First-principles data

ωB97M-V/C-PCM//B3LYP-D4 predicts that Ga–N bond cleavage in Ga(OH)2(H2O)-NHGa(OH)2(H2O) (a cluster model of GaN) by HF together with H3O⁺ in aqueous solution (3 additional explicit water molecules, 1 M preassociated etchant, incoming ligand binds to the metal first) (remark: this method missed its lab check; the metal has fewer neighbors than in many solids, so may react far more easily than its film; the metal may hold too few waters; ωB97M-V's barriers on metals are below measured ones; forms with a further bridge, which can be much lower, were left out) has a Gibbs energy barrier at 25 °C (largest rise from the reactants or any minimum reached first) of 81.7 kJ/mol and a log10 of the Eyring rate per bond in s⁻¹ (25 °C, 1 mol/L of preassociated etchant) of -1.5.
DLPNO-CCSD(T)/CBS//B3LYP-D4 plus ωB97M-V/SMD solvation gives the breaking of the silicon-hydrogen bond in Si(GeH3)(OH)2-H (a molecular model of SiGe) by the F⁻ ion in water (plus 3 explicit H2O, etchant conc. 1 M, proceeding associatively) (remark: this method missed its lab check) a Gibbs energy barrier at 25 °C (largest rise from the reactants or any minimum reached first) of 80.1 kJ/mol and a log10 of the Eyring rate per bond in s⁻¹ (25 °C, 1 mol/L of etchant) of -1.2.
ωB97M-V/SMD//B3LYP-D4 predicts that the breaking of the Ga-P bond in a cluster model of GaP, Ga(OH)2(H2O)-PH2, on reaction with HF2⁻ in the aqueous phase (explicit solvation by 3 further H2O, 1 mol dm⁻³ etchant, mechanism in which the metal first coordinates the new ligand) (remark: this method missed its lab check; the metal has fewer neighbors than in many solids, so may react far more easily than its film; the metal may hold too few waters; ωB97M-V's barriers on metals are below measured ones) has a Gibbs energy barrier at 25 °C (largest rise from the reactants or any minimum reached first, even off the path) of 79.6 kJ/mol and a log10 of the Eyring rate per bond in s⁻¹ (25 °C, 1 mol/L of etchant) of -1.1.
LC-ωPBE-D3(BJ)/SMD//B3LYP-D4 predicts that the aqueous cleavage of the Si-N bond of Si(NH2)2(OH)-NHSiH3 (a cluster model of silicon nitride) by water (helped by ethylenediamine) (3 further explicit waters, etchant at 1 mol/L, associative path) (remark: this method missed its lab check; ωB97M-V's Si-N barriers are far below those from measured etch rates) has a Gibbs energy barrier at 25 °C (largest rise from the reactants or any minimum reached first) of 59.9 kJ/mol and a log10 of the Eyring rate per bond in s⁻¹ (25 °C, 1 mol/L of etchant) of 2.3.
ωB97M-V/C-PCM//B3LYP-D4 gives the aqueous cleavage of the Si-O bond of Si(OSi(OH)3)2(OH)-OSi(OH)3 (a cluster model of SiO2) by F⁻ (plus 3 explicit H2O, etchant conc. 1 M, proceeding associatively) (remark: this method missed its lab check) a Gibbs energy barrier at 25 °C (largest rise from the reactants or any minimum reached first) of 57.6 kJ/mol and a log10 of the Eyring rate per bond in s⁻¹ (25 °C, 1 mol/L of etchant) of 2.7.
LC-ωPBE-D3(BJ)/SMD//B3LYP-D4 predicts that HF-induced Si–Si bond scission in the silicon model cluster Si(OH)3–SiH3 in the aqueous phase (4 additional explicit H₂O, etchant at 1 mol L⁻¹, alternative pathway (associative) rather than the lowest found) (remark: this method missed its lab check) has a Gibbs energy barrier at 25 °C (largest rise from the reactants or any minimum reached first) of 88.6 kJ/mol.
PBE0-D3(BJ)/SMD//B3LYP-D4 gives the aqueous Si(SiH3)F2-SiH3 + H2O reaction assisted by H3PO4 (Si–Si cleavage in a cluster model of silicon) (plus 3 explicit H2O, etchant conc. 1 M, proceeding associatively) (remark: this method missed its lab check) a Gibbs energy barrier at 25 °C (largest rise from the reactants or any minimum reached first) of 84.8 kJ/mol and a log10 of the Eyring rate per bond in s⁻¹ (25 °C, 1 mol/L of etchant) of -2.1.
PBE0-D3(BJ)/SMD//B3LYP-D4 gives the aqueous cleavage of the Zr-O bond of ZrF3-OZr(OH)3 (a cluster model of ZrO2) by H2O2 (keeping its O-O bond) (3 further explicit waters, etchant at 1 mol/L, an alternative to the lowest path found, a path on which the metal first binds the new group) (remark: this method missed its lab check; the metal has fewer neighbors than in many solids, so may react far more easily than its film; the metal may hold too few waters; ωB97M-V's barriers on metals are below measured ones; forms with a further bridge, which can be much lower, were left out) a Gibbs energy barrier at 25 °C (largest rise from the reactants or any minimum reached first) of 45.8 kJ/mol.
ωB97M-V/SMD//B3LYP-D4 gives the reaction in which H2O2 in water oxidizes the silicon–germanium bond of the SiGe model cluster SiH(GeH3)(SiH3)-GeH3 (3 additional explicit water molecules, 1 M etchant, single-step oxidation, alternative to the lowest pathway found) (remark: this method missed its lab check; ωB97M-V's barriers for Ge and SiGe are far above those from measured etch rates) a Gibbs energy barrier at 25 °C (largest rise from the reactants or any minimum reached first) of 149.3 kJ/mol.
ωB97M-V/SMD//B3LYP-D4 gives the breaking of the Si-O bond in a cluster model of SiO2, Si(OH)3-OSi(OH)3, on reaction with OH⁻ in the aqueous phase (1 further explicit water, etchant at 1 mol/L, associative path) (remark: this method missed its lab check; with so few waters the separated reactants lie too high, so the etchant seems too reactive) a Gibbs energy barrier at 25 °C (largest rise from the reactants or any minimum reached first) of 51.6 kJ/mol and a log10 of the Eyring rate per bond in s⁻¹ (25 °C, 1 mol/L of etchant) of 3.7.
ωB97M-V/C-PCM//B3LYP-D4 gives the aqueous cleavage of the Ge-Ge bond of Ge(GeH3)(OH)2-GeH3 (a cluster model of germanium) by F⁻ with NH4⁺ (with 3 additional explicit waters, etchant as a preformed complex at 1 M, direct adduct-free alternative to the lowest pathway located) (remark: this method missed its lab check; ωB97M-V's barriers for Ge and SiGe are far above those from measured etch rates) a Gibbs energy barrier at 25 °C (largest rise from the reactants or any minimum reached first) of 112.5 kJ/mol.
PBE0-D3(BJ)/SMD//B3LYP-D4 gives the splitting of the silicon–hydrogen bond of Si(OSiH3)3–H (a cluster mimicking the native oxide film on silicon) by OH⁻ in water (plus 3 explicit H2O, etchant conc. 1 M, proceeding associatively) (remark: this method missed its lab check) a Gibbs energy barrier at 25 °C (largest rise from the reactants or any minimum reached first) of 48.9 kJ/mol and a log10 of the Eyring rate per bond in s⁻¹ (25 °C, 1 mol/L of etchant) of 4.2.
r2SCAN-D4/SMD//B3LYP-D4 gives the aqueous cleavage of the Si-O bond of C6H18O3Si3 (SMILES C[Si]1(C)O[Si](C)(C)[O:2][Si:1](C)(C)O1, between its mapped atoms) by acid hydrolysis with H3O⁺ (plus 3 explicit H2O, etchant conc. 1 M, proceeding associatively) (remark: this method missed its lab check; probably too high, as the hydronium must stay beside the bond) a Gibbs energy barrier at 25 °C (largest rise from the reactants or any minimum reached first) of 96.4 kJ/mol and a log10 of the Eyring rate per bond in s⁻¹ (25 °C, 1 mol/L of etchant) of -4.1.
LC-ωPBE-D3(BJ)/SMD//B3LYP-D4 predicts that the aqueous cleavage of the Si-Si bond of SiH(OH)-SiH2 in the ring SiH(OH)(SiH2)3 (a cluster model of amorphous silicon) by HF (plus 3 explicit H2O, etchant conc. 1 M, proceeding associatively) (remark: this method missed its lab check) has a Gibbs energy barrier at 25 °C (largest rise from the reactants or any minimum reached first) of 65.2 kJ/mol and a log10 of the Eyring rate per bond in s⁻¹ (25 °C, 1 mol/L of etchant) of 1.4.
r2SCAN-D4/SMD//B3LYP-D4 predicts that H3O⁺-assisted Si–O scission of Si(OSiH3)2(NH2)-OSiH3 (SiON cluster model) by HF in water (microsolvated by 3 additional H2O, c(preassociated etchant) = 1 mol/L, associative path) (remark: this method missed its lab check; probably overstates the barrier, as another protonated group would leave first) has a Gibbs energy barrier at 25 °C (largest rise from the reactants or any minimum reached first) of 41.1 kJ/mol and a log10 of the Eyring rate per bond in s⁻¹ (25 °C, 1 mol/L of preassociated etchant) of 5.6.
ωB97M-V/SMD//B3LYP-D4 gives the hydrolytic cleavage of the Si-Si bond of Si(OH)3-SiH3 in liquid water (cluster model for Si) (microsolvated by 4 additional waters, in pure water, associative channel, not the lowest located) (remark: this method missed its lab check) a Gibbs energy barrier at 25 °C (largest rise from the reactants or any minimum reached first) of 96.1 kJ/mol.
ωB97M-V/SMD//B3LYP-D4 predicts that the reaction in which Br2 in water oxidizes the gallium–arsenic bond of the GaAs model cluster GaCl2(H2O)-AsH2 (3 extra explicit H2O, [etchant] = 1 M, multistep oxidation pathway) (remark: this method missed its lab check; the metal has fewer neighbors than in many solids, so may react far more easily than its film; the metal may hold too few waters; ωB97M-V's barriers on metals are below measured ones) has a Gibbs energy barrier at 25 °C (largest rise from the reactants or any minimum reached first) of 107.6 kJ/mol and a log10 of the Eyring rate per bond in s⁻¹ (25 °C, 1 mol/L of etchant) of -6.1.
PBE0-D3(BJ)/SMD//B3LYP-D4 gives the hydrolysis of the Si–C bond in Si(OH)3-CH2SiH3 (a cluster model of SiC or SiCO) by water in aqueous solution (1 further explicit water, in pure water, direct path with no adduct) (remark: this method missed its lab check) a Gibbs energy barrier at 25 °C (largest rise from the reactants or any minimum reached first) of 187.8 kJ/mol and a log10 of the Eyring rate per bond in s⁻¹ (25 °C, in pure water) of -20.1.
PBE0-D3(BJ)/SMD//B3LYP-D4 predicts that the aqueous cleavage of the Si-Si bond of SiH2(SiH3)-SiH3 (a cluster model of silicon) by HF (3 further explicit waters, etchant at 1 mol/L, direct path with no adduct) (remark: this method missed its lab check) has a Gibbs energy barrier at 25 °C (largest rise from the reactants or any minimum reached first) of 108.6 kJ/mol and a log10 of the Eyring rate per bond in s⁻¹ (25 °C, 1 mol/L of etchant) of -6.2.
ωB97M-V/C-PCM//B3LYP-D4 gives aqueous Zr–N bond cleavage by H2O2 (O–O bond intact) in the Zr(OH)3-NHZr(OH)3 cluster model of an oxidized zirconium nitride surface (explicit solvation by 3 further H2O, 1 mol dm⁻³ etchant, mechanism in which the metal first coordinates the new ligand) (remark: this method missed its lab check; the metal has fewer neighbors than in many solids, so may react far more easily than its film; the metal may hold too few waters; ωB97M-V's barriers on metals are below measured ones; forms with a further bridge, which can be much lower, were left out) a Gibbs energy barrier at 25 °C (largest rise from the reactants or any minimum reached first) of 71.5 kJ/mol and a log10 of the Eyring rate per bond in s⁻¹ (25 °C, 1 mol/L of etchant) of 0.3.
ωB97M-V/SMD//B3LYP-D4 gives aqueous-phase scission of the niobium–oxygen bond in NbO(OH)2-ONbO(OH)2 (a molecular model for Nb2O5) by the F⁻ ion (1 M etchant, 3 extra explicit solvent waters, competing path to the lowest found, bond from metal to incoming group forms first) (remark: this method missed its lab check; the metal has fewer neighbors than in many solids, so may react far more easily than its film; the metal may hold too few waters; ωB97M-V's barriers on metals are below measured ones; forms with a further bridge, which can be much lower, were left out) a Gibbs energy barrier at 25 °C (largest rise from the reactants or any minimum reached first) of 60.2 kJ/mol.
ωB97M-V/SMD//B3LYP-D4 gives the breaking of the In-Sb bond in a cluster model of InSb, InCl2(H2O)-SbH2, on reaction with OH⁻ in the aqueous phase (explicit solvation by 3 extra waters, 1 molar etchant, hydrolytic mechanism) (remark: this method missed its lab check; the metal has fewer neighbors than in many solids, so may react far more easily than its film; the metal may hold too few waters; ωB97M-V's barriers on metals are below measured ones) a Gibbs energy barrier at 25 °C (largest rise from the reactants or any minimum reached first) of 121.6 kJ/mol and a log10 of the Eyring rate per bond in s⁻¹ (25 °C, 1 mol/L of etchant) of -8.5.
LC-ωPBE-D3(BJ)/SMD//B3LYP-D4 predicts that the breaking of the Ge-O bond in a cluster model of GeO2, GeF3-OGe(OH)3, on reaction with HF2⁻ in the aqueous phase (3 additional explicit H₂O, etchant at 1 mol L⁻¹, alternative pathway (associative) rather than the lowest found) (remark: this method missed its lab check; rough, as a constrained structure stands in for a saddle) has a Gibbs energy barrier at 25 °C (largest rise from the reactants or any minimum reached first) of 52.4 kJ/mol.
PBE0-D3(BJ)/SMD//B3LYP-D4 gives the aqueous cleavage of the Hf-O bond of Hf(OH)3-OAl(OH)2(H2O) (a cluster model of doped or mixed HfO2) by H3PO4 (1 M etchant, 3 extra explicit solvent waters, competing path to the lowest found, bond from metal to incoming group forms first) (remark: this method missed its lab check; the metal has fewer neighbors than in many solids, so may react far more easily than its film; the metal may hold too few waters; ωB97M-V's barriers on metals are below measured ones; forms with a further bridge, which can be much lower, were left out) a Gibbs energy barrier at 25 °C (largest rise from the reactants or any minimum reached first) of 52.1 kJ/mol.
PBE0-D3(BJ)/SMD//B3LYP-D4 gives the aqueous cleavage of the Sn-O bond of Sn(CH3)(OH)2-OSn(OH)2CH3 (a cluster model of a tin-oxo resist) by HF with H3O⁺ (3 additional explicit water molecules, 1 M preassociated etchant, incoming ligand binds to the metal first) (remark: this method missed its lab check; the metal has fewer neighbors than in many solids, so may react far more easily than its film; the metal may hold too few waters; ωB97M-V's barriers on metals are below measured ones; forms with a further bridge, which can be much lower, were left out) a Gibbs energy barrier at 25 °C (largest rise from the reactants or any minimum reached first) of 39.0 kJ/mol and a log10 of the Eyring rate per bond in s⁻¹ (25 °C, 1 mol/L of preassociated etchant) of 6.0.
r2SCAN-D4/SMD//B3LYP-D4 gives aqueous-phase scission of the silicon–carbon bond in Si(NH2)3-CH2SiH3 (a molecular model for SiCN) by the F⁻ ion (plus 3 explicit H2O, etchant conc. 1 M, proceeding associatively) (remark: this method missed its lab check) a Gibbs energy barrier at 25 °C (largest rise from the reactants or any minimum reached first) of 136.8 kJ/mol and a log10 of the Eyring rate per bond in s⁻¹ (25 °C, 1 mol/L of etchant) of -11.2.
ωB97M-V/C-PCM//B3LYP-D4 gives the aqueous cleavage of the Hf-O bond of Hf(OH)3-OHf(OH)3 (a cluster model of HfO2) by F⁻ (1 further explicit water, etchant at 1 mol/L, a path on which the metal first binds the new group) (remark: this method missed its lab check; the metal has fewer neighbors than in many solids, so may react far more easily than its film; the metal may hold too few waters; with so few waters the separated reactants lie too high, so the etchant seems too reactive; ωB97M-V's barriers on metals are below measured ones; forms with a further bridge, which can be much lower, were left out) a Gibbs energy barrier at 25 °C (largest rise from the reactants or any minimum reached first) of 78.5 kJ/mol and a log10 of the Eyring rate per bond in s⁻¹ (25 °C, 1 mol/L of etchant) of -1.0.
PBE0-D3(BJ)/SMD//B3LYP-D4 gives the ring opening of SiH2(SiH2)5 (an amorphous Si cluster model) by OH⁻ in aqueous solution at the Si-Si bond of SiH2-SiH2 (plus 3 explicit H2O, etchant conc. 1 M, proceeding associatively) (remark: this method missed its lab check) a Gibbs energy barrier at 25 °C (largest rise from the reactants or any minimum reached first) of 55.9 kJ/mol and a log10 of the Eyring rate per bond in s⁻¹ (25 °C, 1 mol/L of etchant) of 3.0.
r2SCAN-D4/SMD//B3LYP-D4 predicts that H3PO4-induced splitting of Si(NH2)3-N(CH3)2 (SiCN model cluster) at its Si–N bond under aqueous conditions (3 additional explicit H₂O, etchant at 1 mol L⁻¹, alternative pathway (associative) rather than the lowest found) (remark: this method missed its lab check; ωB97M-V's Si-N barriers are far below those from measured etch rates) has a Gibbs energy barrier at 25 °C (largest rise from the reactants or any minimum reached first) of 50.7 kJ/mol.
ωB97M-V/C-PCM//B3LYP-D4 gives the aqueous Si(OH)2O(SiH2O) + HF ring-opening reaction (Si–O scission at Si(OH)2-O, cluster model of strained SiO2) (plus 3 explicit H2O, etchant conc. 1 M, proceeding associatively) (remark: this method missed its lab check) a Gibbs energy barrier at 25 °C (largest rise from the reactants or any minimum reached first) of 33.8 kJ/mol and a log10 of the Eyring rate per bond in s⁻¹ (25 °C, 1 mol/L of etchant) of 6.9.
LC-ωPBE-D3(BJ)/SMD//B3LYP-D4 gives the splitting of the germanium–hydrogen bond of Ge(SiH3)(OH)2–H (a cluster mimicking SiGe) by the OH⁻ anion in water (plus 3 explicit H2O, etchant conc. 1 M, proceeding associatively) (remark: this method missed its lab check; ωB97M-V's barriers for Ge and SiGe are far above those from measured etch rates) a Gibbs energy barrier at 25 °C (largest rise from the reactants or any minimum reached first) of 96.1 kJ/mol and a log10 of the Eyring rate per bond in s⁻¹ (25 °C, 1 mol/L of etchant) of -4.0.
ωB97M-V/SMD//B3LYP-D4 predicts that the splitting of the germanium–hydrogen bond of Ge(SiH3)2F–H (a cluster mimicking SiGe) by the HF2⁻ anion in water (3 additional explicit H₂O, etchant at 1 mol L⁻¹, alternative pathway (associative) rather than the lowest found) (remark: this method missed its lab check; rough, as a constrained structure stands in for a saddle; ωB97M-V's barriers for Ge and SiGe are far above those from measured etch rates) has a Gibbs energy barrier at 25 °C (largest rise from the reactants or any minimum reached first) of 116.8 kJ/mol.